[HSE] Cu2ZnSiTeSe3 in Cm: calculated least direct gap = 1.34 eV
[HSE] Ge2IrO6 in P42/mnm: calculated least direct gap = 1.60 eV